YNiGeSi (space group Cmcm, #63) by r²SCAN (remark: metallic, and in good metals electrons carry most of the heat) → bulk over shear modulus 1.96, longitudinal sound speed 5.72 km/s, transverse sound speed 3.15 km/s, mean sound speed 3.51 km/s, Debye temperature 409 K, minimum lattice thermal conductivity 1.0 W/(m K)
CaRhAl (space group Pnma) by r²SCAN (remark: metallic, and in good metals electrons carry most of the heat) → bulk over shear modulus 2.87, longitudinal sound speed 5.01 km/s, transverse sound speed 2.44 km/s, mean sound speed 2.74 km/s, Debye temperature 304 K, minimum lattice thermal conductivity 0.76 W/(m K)
ordered Hg0.8Cd0.2Se (space group P3m1, #156) by r2SCAN+rVV10 → bulk over shear modulus 4.28, longitudinal sound speed 3.04 km/s, transverse sound speed 1.28 km/s, mean sound speed 1.45 km/s, Debye temperature 141 K, minimum lattice thermal conductivity 0.33 W/(m K)
CuTeF6 (space group P-1, #2) by r²SCAN → bulk over shear modulus 0.99, longitudinal sound speed 2.96 km/s, transverse sound speed 1.94 km/s, mean sound speed 2.13 km/s, Debye temperature 260 K, minimum lattice thermal conductivity 0.64 W/(m K)
Hf3Fe2Rh (space group P4/mmm, #123) by r²SCAN (remark: metallic, and in good metals electrons carry most of the heat) → bulk over shear modulus 2.30, longitudinal sound speed 4.53 km/s, transverse sound speed 2.37 km/s, mean sound speed 2.66 km/s, Debye temperature 313 K, minimum lattice thermal conductivity 0.81 W/(m K)
Co5NiAl6 (space group Cmmm, #65) by r²SCAN (remark: metallic, and in good metals electrons carry most of the heat) → bulk over shear modulus 1.47, longitudinal sound speed 7.39 km/s, transverse sound speed 4.42 km/s, mean sound speed 4.89 km/s, Debye temperature 645 K, minimum lattice thermal conductivity 1.8 W/(m K)
Zr6RhGe2 (space group P-62m, #189) by r²SCAN (remark: metallic, and in good metals electrons carry most of the heat) → bulk over shear modulus 2.61, longitudinal sound speed 5.08 km/s, transverse sound speed 2.56 km/s, mean sound speed 2.87 km/s, Debye temperature 314 K, minimum lattice thermal conductivity 0.77 W/(m K)
Sc5SbS4 (space group Immm, #71) by r²SCAN (remark: metallic, and in good metals electrons carry most of the heat) → bulk over shear modulus 1.75, longitudinal sound speed 6.38 km/s, transverse sound speed 3.63 km/s, mean sound speed 4.04 km/s, Debye temperature 449 K, minimum lattice thermal conductivity 1.1 W/(m K)
GaRuSbO6 (space group P42nm, #102) by r²SCAN → bulk over shear modulus 1.99, longitudinal sound speed 7.60 km/s, transverse sound speed 4.17 km/s, mean sound speed 4.65 km/s, Debye temperature 628 K, minimum lattice thermal conductivity 1.8 W/(m K)
YNiZn (space group Pnma, #62) by r²SCAN (remark: metallic, and in good metals electrons carry most of the heat) → bulk over shear modulus 3.03, longitudinal sound speed 4.51 km/s, transverse sound speed 2.16 km/s, mean sound speed 2.43 km/s, Debye temperature 278 K, minimum lattice thermal conductivity 0.73 W/(m K)
NaGaCr2O8 (space group C2/m, #12) by r²SCAN → bulk over shear modulus 1.48, longitudinal sound speed 4.99 km/s, transverse sound speed 2.98 km/s, mean sound speed 3.30 km/s, Debye temperature 417 K, minimum lattice thermal conductivity 1.1 W/(m K)
Fe2Pd4Pt3 (space group C2/m, #12) by r²SCAN (remark: metallic, and in good metals electrons carry most of the heat) → bulk over shear modulus 3.08, longitudinal sound speed 4.60 km/s, transverse sound speed 2.19 km/s, mean sound speed 2.46 km/s, Debye temperature 300 K, minimum lattice thermal conductivity 0.84 W/(m K)
V4Mn3Ir (space group Pmmm, #47) by r²SCAN (remark: metallic, and in good metals electrons carry most of the heat) → bulk over shear modulus 1.45, longitudinal sound speed 5.33 km/s, transverse sound speed 3.19 km/s, mean sound speed 3.53 km/s, Debye temperature 440 K, minimum lattice thermal conductivity 1.1 W/(m K)
ZnMn3O10 (space group P1, #1) by r2SCAN+U+rVV10 → bulk over shear modulus 1.60, longitudinal sound speed 4.65 km/s, transverse sound speed 2.71 km/s, mean sound speed 3.01 km/s, Debye temperature 384 K, minimum lattice thermal conductivity 1.0 W/(m K)
Ca8In2Sn (space group C2/m, #12) by r²SCAN (remark: metallic, and in good metals electrons carry most of the heat) → bulk over shear modulus 1.55, longitudinal sound speed 4.11 km/s, transverse sound speed 2.42 km/s, mean sound speed 2.68 km/s, Debye temperature 248 K, minimum lattice thermal conductivity 0.48 W/(m K)
Mn3PdPt12 (space group P4/mmm, #123) by r²SCAN (remark: metallic, and in good metals electrons carry most of the heat) → bulk over shear modulus 2.69, longitudinal sound speed 4.38 km/s, transverse sound speed 2.18 km/s, mean sound speed 2.45 km/s, Debye temperature 296 K, minimum lattice thermal conductivity 0.80 W/(m K)
Hf2NbPt (space group P4/mmm) by r²SCAN (remark: metallic, and in good metals electrons carry most of the heat) → bulk over shear modulus 3.20, longitudinal sound speed 4.03 km/s, transverse sound speed 1.89 km/s, mean sound speed 2.13 km/s, Debye temperature 239 K, minimum lattice thermal conductivity 0.62 W/(m K)
Hg2CdO2(SO4) (space group P-1, #2) by r²SCAN → bulk over shear modulus 3.67, longitudinal sound speed 3.47 km/s, transverse sound speed 1.55 km/s, mean sound speed 1.75 km/s, Debye temperature 213 K, minimum lattice thermal conductivity 0.61 W/(m K)
Hf2FeCoRh2Al2 (space group P-4m2, #115) by r²SCAN (remark: metallic, and in good metals electrons carry most of the heat) → bulk over shear modulus 1.81, longitudinal sound speed 5.62 km/s, transverse sound speed 3.17 km/s, mean sound speed 3.52 km/s, Debye temperature 430 K, minimum lattice thermal conductivity 1.1 W/(m K)
ZnPt12O16 (space group Fm-3, #202) by r²SCAN (remark: metallic, and in good metals electrons carry most of the heat) → bulk over shear modulus 3.54, longitudinal sound speed 5.11 km/s, transverse sound speed 2.32 km/s, mean sound speed 2.61 km/s, Debye temperature 337 K, minimum lattice thermal conductivity 1.0 W/(m K)
HoRuGe (space group Pnma, #62) by r²SCAN (remark: metallic, and in good metals electrons carry most of the heat) → bulk over shear modulus 2.60, longitudinal sound speed 4.49 km/s, transverse sound speed 2.26 km/s, mean sound speed 2.54 km/s, Debye temperature 287 K, minimum lattice thermal conductivity 0.72 W/(m K)
BaLaMnN4 (space group P21/m) by r²SCAN → bulk over shear modulus 2.55, longitudinal sound speed 4.41 km/s, transverse sound speed 2.24 km/s, mean sound speed 2.51 km/s, Debye temperature 291 K, minimum lattice thermal conductivity 0.75 W/(m K)
Ho7Rh3 (space group P63mc, #186) by r²SCAN (remark: metallic, and in good metals electrons carry most of the heat) → bulk over shear modulus 2.89, longitudinal sound speed 3.11 km/s, transverse sound speed 1.51 km/s, mean sound speed 1.70 km/s, Debye temperature 173 K, minimum lattice thermal conductivity 0.40 W/(m K)
Mg9Cu2Al3Si7 (space group P-6, #174) by r²SCAN (remark: metallic, and in good metals electrons carry most of the heat) → bulk over shear modulus 1.46, longitudinal sound speed 7.30 km/s, transverse sound speed 4.36 km/s, mean sound speed 4.83 km/s, Debye temperature 551 K, minimum lattice thermal conductivity 1.3 W/(m K)